First-principles data

formula, symmetry, case, method, result
orthorhombic Sc2Mn2FeCo3C2, Fmmm, -, HSE06, N(E) within ~0.4 eV of EF 0.210 states/eV per atom; spin polarisation in the vicinity of the Fermi level 16.28 %; maximum local spin moment 3.171 Bohr magnetons
tetragonal CrFe2Al, P4/mmm, "neutral aluminum vacancy (V_Al), 32 atoms/cell", PBEsol, N(E) within ~0.4 eV of EF 1.081 states/eV per atom; total magnetic moment per cell 0.001 Bohr magnetons; maximum local spin moment 0.000 Bohr magnetons